Computed values

r2SCAN run on C (Fd-3m, no. 227), H_{i}–Si_{C} center, N↑ − N↓ equivalent to 1 μB at q = 0 and 0 μB at q = -1, higher-lying local minimum at q = 0 (remark: the pair isn't bound at some charges; such barriers missed their lab check, and real ones can be far lower) finished: Marcus capture barrier (electron capture at charge 0) = 1.15 eV
RPBE//rev-vdW-DF2 run on reaction Co(acac)2* → Co(CH3C(O)CHC(CH2)O)(acac)* + H* on Si-terminated CoSi2(111) precovered with 8.1 H per nm², 1.49 nm² cell, acac: acetylacetonate (remark: the layer has a lower arrangement that the search missed) finished: energy of the transition state relative to the gas-phase reactant = 1.26 eV, energy of the transition state less that on the clean surface, both relative to the gas = 0.22 eV
RPBE on rescaled r2SCAN geometries run on Nb2N (P-31m), interstitial F, another low site, F next to 6 Nb and 8 N, 2.18 Å from the nearest ideal Nb site (remark: not checked against measurements) finished: relative energy (above r2SCAN's most stable site, which has F next to 4 Nb and 3 N; without zero-point energy) = 0.33 eV
HSE06 run on monoclinic Ga2O3, point defect Ti_{Ga}, charge 0, spin 1/2, on the Ga site with 6 O at a mean 2.00 Å, about Cs symmetry, nucleus: Ga with 6 O at 1.93 to 2.07 Å, 3.07 Å from the atom with the most spin, mean of 2 alike (remark: the sign means little, as η is near 1) finished: quadrupole coupling eQVzz/h of ⁶⁹Ga = -7.13 MHz, field-gradient asymmetry η = 0.97
rev-vdW-DF2 run on bare wurtzite ZnO(10-10), ordered monolayer of the phosphonic acid C12H24F3O3P (R-PO(OH)2 → RPO3H* + H*, R = 12,12,12-trifluorododecyl, H* on a surface anion), Γ = 2.98 molecules nm⁻², 1/cell (remark: not checked against measurements) finished: reaction energy per molecule (from the uncoated surface and the gas, negative if favourable) = -4.12 eV, reaction energy per area (from the uncoated surface and the gas, negative if favourable) = -12.3 eV/nm²
r2SCAN ΔSCF on r2SCAN+rVV10 geometries run on β-Si3N4(0001) with 6.0 OH and 6.0 NH per nm², C atom (in C12H33N4Zr; bonded to 2 H, N and C; C-N 1.45 Å, C-C 1.52 Å; one of 3 alike) of reacted Zr(NEtMe)4 (turned into C12H33N4Zr (with H from the slab, on O)), coverage 0.67 per nm² (remark: not checked against measurements; the surface is metastable, as it has a lower form; other products may be lower) finished: core-level C 1s binding-energy shift (relative to C bonded to 2 H, N and C in gaseous Zr(NEtMe)4) = -0.17 eV, initial-state part of the C 1s shift (relative to C bonded to 2 H, N and C in gaseous Zr(NEtMe)4) = 0.61 eV, final-state (screening) part of the C 1s shift (relative to C bonded to 2 H, N and C in gaseous Zr(NEtMe)4) = -0.78 eV
PBEsol (partly with r2SCAN force constants) + T-matrix and Boltzmann transport run on cubic GaAs, point defect Ti_{i}, q = +1, 2S = 3, no scattering by free electrons or holes (remark: the same calculation in r2SCAN missed its lab check on dopants that give free carriers; the defect's scattering is probably a little low; leaves out scattering by the defect's spin or reorientation) finished: threshold defect concentration (lowering the lattice thermal conductivity at 300 K by 10%) = 1.7e+19 cm⁻³, threshold defect concentration (lowering the lattice thermal conductivity at 300 K by 50%) = 2.9e+20 cm⁻³
optB88-vdW//rev-vdW-DF2 run on surface reaction HCOOH(ads) → COOH(ads) + H(ads) on Cp-covered Ir(211) (1.6 Cp nm⁻²), slab cell with a surface area of 1.82 nm² (remark: the same calculation in rev-vdW-DF2 missed its lab check on clean surfaces' barriers; any barrier to entering the layer is left out) finished: energy of the transition state relative to the gas-phase reactant = -0.87 eV
r2SCAN run on hexagonal La2O3 (P-3m1), Zr on La's site next to interstitial H, charge +2, on the O site with 4 La at 2.37 to 2.45 Å, atom: O with 1 H at 0.99 Å, 5 La at 2.54 to 2.96 Å and 2 O at 2.64 to 2.88 Å, 1.0 Å from the defect finished: Bader charge of O (ground state) = -1.43 e, change in the Bader charge of O (from the perfect crystal) = 0.01 e
LDA on r2SCAN+rVV10 geometries run on free-standing (110) slab of tetragonal (P42/nmc) Hf0.5Zr0.5O2 with 6 cation layers, Miller indices for a 3.6 × 3.6 × 5.2 Å cell, alternating Hf and Zr planes, 1 × (3 O → 2 N) per face per 26 Å² cell (remark: not checked against measurements; the bare film is only metastable; it may have no barrier to the lower form; only metastable) finished: energy change from the bare film (per 3 O replaced by 2 N, taking up NH3 and giving off H2O, negative if favorable) = 4.860 eV
HSE06 on r2SCAN geometries run on amorphous In-Ga-O with In:Ga = 1:1, O vacancy with one H 3.1 Å away (charge 0; as H on metal; the missing O was bonded to 1 In and 2 Ga; the metals nearest to the vacant site are Ga at 1.9 Å, Ga at 2.2 Å, In at 2.2 Å, Ga at 2.6 Å and Ga at 3.5 Å) (remark: not checked against measurements; a learned potential made the glass; it may ionize in a larger cell; this form is never the stable one in HSE06) finished: standard deviation of the whole ESR pattern from In, Ga and H hyperfine splittings = 96.8 mT, standard deviation of the whole ESR pattern from In, Ga and H hyperfine splittings (without the nucleus that adds most) = 59.8 mT, participation ratio of the spin (as a share of a cell of about 180 atoms) = 0.033
ωB97X-D3(BJ) run on transition state of the gas-phase abstraction Sc(Me-amd)3 + CH3 → Sc(CH3NC(CH3)NCH2)(Me-amd)2 + CH4, doublet path; Me-amd: N,N'-dimethylacetamidinate finished: C-H distance (breaking bond) = 1.26 Å, C-H Mayer bond order (breaking bond) = 0.61, C-H distance (forming bond) = 1.48 Å, C-H Mayer bond order (forming bond) = 0.42
DD-r2SCAN run on 4H-SiC (P63mc), P on Si's site next to Sc on Si's site, in its lowest form at each charge (remark: not checked against measurements) finished: transition level above valence band (+1/0) = 0.34 eV, pressure coefficient of the transition level's height above the valence band (+1/0) = 3 meV/GPa, pressure coefficient of the transition level's depth below the conduction band (+1/0) = 0 meV/GPa
HSE06 ΔSCF on r2SCAN+rVV10 geometries run on monoclinic HfO2 (-111) surface after fluorination (18.3 × 10¹⁴ F atoms/cm²), C atom (bonded to H, C and 2 Co) of intact adsorbed dicobalt hexacarbonyl tert-butylacetylene, 0.76 nm⁻² coverage (remark: not checked against measurements; the surface is metastable, as it has a lower form; a bond of the surface opens; less sure, as electrons probably drifted into a level that the hole pulls down) finished: core-level C 1s binding-energy shift (relative to C bonded to H, C and 2 Co in gaseous CCTBA) = 0.12 eV
PBEsol ΔSCF on HSE06 geometries run on amorphous HfO2 on amorphous InGa3Zn2O8, Hf atom (bonded to 8 O at 1.99 to 2.40 Å; 3.2 Å from the defect's centre; 2.9 Å into the amorphous HfO2 from the interface) at an O vacancy with added N (charge +4; spin moment 1 μB; 0.3 Å into the amorphous HfO2 from the interface) in a stack (remark: atoms' shifts narrowly missed their lab check; one small model of the interface; the mean of any spin-split line; includes a wider rearrangement of the stack; atoms move off their sites; the frozen core made Hf's shifts 21% too large in test molecules) finished: core-level Hf 4f binding-energy shift (relative to the same atom without the defect) = 0.29 eV
LAK on r2SCAN geometries run on In-Ga-Zn oxide (amorphous, 2:1:2 metal atomic ratio), In atom (bonded to 6 O; to 5 O without the defect; 3.92 Å from the defect) at an O vacancy (charge 0; the missing O was bonded to 2 In and 1 Zn; nearest metals In at 1.9 Å, Zn at 2.3 Å, Zn at 2.6 Å, In at 2.7 Å and Zn at 3.2 Å) (remark: such values missed their lab check, which had only other elements; a learned potential made the glass; it may ionize in a larger cell) finished: quadrupole coupling C_Q of ¹¹⁵In = 202 MHz
binary-encounter-Bethe (BEB) theory on G0W0 levels//ωB97X-D3(BJ) run on gaseous Mo(EtCp)2H, name: bis(ethylcyclopentadienyl)hydridomolybdenum (remark: not checked against measurements) finished: peak total electron-impact ionization cross section = 44.6 Å², electron energy at the peak of the ionization cross section = 68 eV
r2SCAN run on Cl_Si at the coincidence-site interface between C54 TiSi2(001) and wz-AlN(000-1) terminated by N, substituting on the most compressed Si site, one solute atom per 0.79 nm², matched at 4:9 surface cells, rotated by 0.1°, AlN strained by 2.5% and 1.9%, with a the shortest axis and c the longest (remark: not checked against measurements; an idealized interface, with no sites tried inside the AlN) finished: segregation energy from a substitutional site in bulk TiSi2 (negative if bound) = -0.22 eV
rev-vdW-DF2 run on reaction Ru(C6H6)(tmm)* → Ru(cyclo[CCHCHCHCHCH])(tmm)* + H* on Ru(0001) precovered with 7.5 NH per nm², 1.59 nm² cell, tmm: trimethylenemethane (remark: this method missed its lab check on clean surfaces' barriers; the layer has a lower arrangement that the search missed; the barrier may be too high, as the path starts above the reactants' lowest state) finished: activation barrier from the adsorbed reactant = 0.64 eV, energy of the transition state less that on the clean surface, both relative to the gas = 0.80 eV
harmonic transition-state theory on optB88-vdW//rev-vdW-DF2 run on reaction Cu(P(CH3)3)(Cp)* → Cu(Cp)* + P(CH3)3* on Al-terminated θ-CuAl2(001) precovered with 21.9 Cu per nm², slab cell with a surface area of 1.83 nm² (remark: the same calculation in rev-vdW-DF2 missed its lab check on clean surfaces' barriers; an adsorbate's ring lies on the surface, and has nearly left its metal; it may split as it lands; the layer has a lower arrangement that the search missed; the layer is metastable; may be too fast, as any rise to the separated fragments isn't counted) finished: log10 of the forward rate constant in s⁻¹ (200 °C) = 10.1, log10 of the forward rate constant in s⁻¹ (300 °C) = 10.5, log10 of the forward rate constant in s⁻¹ (400 °C) = 10.7
r2SCAN+rVV10 run on a rearranged form of α-cristobalite SiO2(101) with NH2, after adsorbing 4.9 HF per nm², 1.63 nm² cell (remark: the surface is metastable, as it has a lower form) finished: mean Bader charge before the modification (surface Si bonded to 1 F of the added atoms) = 3.33 e, mean Bader charge after the modification (surface Si bonded to 1 F of the added atoms) = 3.37 e, mean length of the intact back bonds to O before the modification (surface Si bonded to 1 F of the added atoms) = 1.622 Å, mean length of the intact back bonds to O after the modification (surface Si bonded to 1 F of the added atoms) = 1.606 Å
r2SCAN run on amorphous InGaZnO4 of low density (5.53 g/cm³), O atom (bonded to 4 Zn; to 5 Zn without the defect; 3.41 Å from the defect) at an O vacancy (charge +2; the missing O was bonded to 1 In, 1 Ga and 2 Zn; nearest metals Zn at 1.5 Å, Ga at 2.3 Å, In at 2.4 Å, Ga at 3.2 Å and Zn at 3.3 Å) (remark: such values missed their lab check; a learned potential made the glass) finished: quadrupole coupling C_Q of ¹⁷O = -1.97 MHz, field-gradient asymmetry η = 0.81
transition-state theory on RPBE with PBEsol's prefactor run on lone Mn adatom at a square-microfaceted A step on Hf(0001) (remark: the same calculation in r2SCAN+rVV10 missed its lab check on barriers; the program warned about an electronic state; functionals disagree on its spin; the slab's magnetism may be an artefact; the prefactor is assumed, and may be tenfold off) finished: rate per path of descending the step by a hop (25 °C) = 0.0011 s⁻¹, rate per path of descending the step by a hop (100 °C) = 1.2 s⁻¹, rate per path of descending the step by a hop (250 °C) = 3600 s⁻¹, rate per path of descending the step by a hop (400 °C) = 310000 s⁻¹
DD-r2SCAN run on rutile TiO2 (P42/mnm), Zn on Ti's site, net spin 1 μB at charge -1 and 0 μB at charge -2 (remark: one charge is never the lowest (negative U); depends on the cell's size; from an extrapolated curve; such barriers missed their lab check, and real ones can be far lower) finished: Marcus capture barrier (electron capture at charge -1) = 0.55 eV
r2SCAN+rVV10//rev-vdW-DF2 run on BHI2* → BHI* + I* on Mo(110) (remark: the same calculation in rev-vdW-DF2 missed its lab check; no saddle, as the path falls straight to the products; further bonds break past the saddle; the top lies below the separated reactants or products) finished: energy of the proposed path's top above the adsorbed reactant = -0.07 eV, energy of the proposed path's top relative to the gas-phase reactant = -1.62 eV
PBEsol run on Ni (Fm-3m, no. 225), [011] step on the (100) surface, 8-fold coordinated Ni atom (neighbors within 2.94 Å) on the stepped (5 -1 1) surface with 6.1 Å wide terraces and unreconstructed single-layer steps finished: outward displacement from the bulk site (normal to the vicinal surface) = -0.04 Å, mean change in its bond lengths from the bulk = -1.2 %, centre of its occupied d states (relative to the Fermi level) = -1.73 eV, atomic magnetic moment = 0.74 μB
HSE06 on r2SCAN geometries run on amorphous In-Ga-Zn oxide (In:Ga:Zn = 2:3:1), O atom (bonded to 2 In and 1 Zn; 2.89 Å from the defect) at an O vacancy holding one H (charge +1; as H on metal; the missing O was bonded to 2 Ga and 1 Zn; nearest metals Ga at 1.7 Å, Zn at 2.2 Å, Ga at 2.2 Å, Zn at 2.8 Å and Ga at 3.2 Å) (remark: such values missed their lab check; a learned potential made the glass; includes a lasting rearrangement of the glass) finished: quadrupole coupling C_Q of ¹⁷O = 6.62 MHz
r2SCAN+rVV10//rev-vdW-DF2 run on the reaction H2* → 2 H* on Si-terminated tetragonal WSi2(112) precovered with 12.1 O per nm², 1.24 nm² cell (remark: the same calculation in rev-vdW-DF2 missed its lab check on clean surfaces' barriers; the surface itself rearranges; the barrier may be too high, as the path starts above the reactants' lowest state; the layer rearranges into a higher form than its reference, and a lower one may exist; may include a further rebuilding of the surface) finished: activation barrier from the adsorbed reactant = 0.72 eV
HSE06 run on theta-Al2O3, Fe diffusing interstitially, path: the lowest for long-range travel along one line, charge +1 (remark: not checked against measurements) finished: migration barrier = 0.24 eV, migration volume (positive if pressure raises the barrier) = 0.1 Å³
ωB97M-V//ωB97X-D3(BJ) run on reactant complex of the gas-phase ligand exchange Ti(N(CH3)2)3Cp + AlCl3 → Ti(N(CH3)2)2CpCl + Al(N(CH3)2)Cl2, singlet state (remark: not checked against measurements) finished: enthalpy at 298 K relative to the separated reactants = -181.8 kJ/mol
optB88-vdW//rev-vdW-DF2 run on step in which adsorbed CHCCH(O)CHCCH and adsorbed O react to give adsorbed CHCCHCH(O)CC and adsorbed OH on Rh(100) (remark: the same calculation in rev-vdW-DF2 missed its lab check) finished: activation barrier from the separately adsorbed reactants = 1.51 eV
r2SCAN+rVV10 run on BCl3 over fluorinated m-ZrO2(001) (7.5 F_br per nm²), non-dissociative adsorption, θ = 0.93 nm⁻² (remark: partly dissociated, with a bond stretched by over 18%) finished: net Bader charge on the adsorbate = 0.11 e, vacuum level shift on adsorption = 0.92 eV